First-principles data

PBE0 predicts that a complex of a Ta atom occupying a Hf lattice site and a Zr atom occupying a Hf lattice site in o-hafnia (space group No. 29) (remark: some electrons of Ta_Hf–Zr_Hf(-5) may be the host's own; Ta_Hf–Zr_Hf(-5) may not be converged; some electrons of Ta_Hf(-4) may be the host's own) has a binding energy (positive if they attract) (Ta_Hf(-4) + Zr_Hf(-1) → Ta_Hf–Zr_Hf(-5)) of 0.22 eV.